Simulation summary

hybrid DFT (HSE06) gives a Li_i-Ca_Ga pair in GaN (gallium nitride) (charge +1, spin 1/2, about Cs symmetry, nucleus: Ga with 4 N at 1.93 to 1.95 Å, 4.6 Å from the atom with the most spin, mean of 2 alike) (remark: the isotropic part lacks core polarization) an isotropic hyperfine parameter a(⁶⁹Ga) of -4.38 MHz and a b(⁶⁹Ga) (axial hf term, A∥ = a + 2b) of 3.44 MHz. DD-PBE0 on HSE06 geometries gives a S_O-S_O pair in monoclinic Ga2O3 (charge +1, spin 1/2, on the O site with 3 Ga at a mean 1.91 Å and the O site with 3 Ga at a mean 1.91 Å, about Ci symmetry, nucleus: Ga with 5 O at 1.93 to 2.09 Å and 1 S at 2.36 Å, 2.36 Å from the atom with the most spin, mean of 2 alike) (remark: this charge is never the stable one; the isotropic part lacks core polarization) an isotropic hyperfine parameter a(⁶⁹Ga) of 198 MHz and a b(⁶⁹Ga) (axial hf term, A∥ = a + 2b) of 16.0 MHz.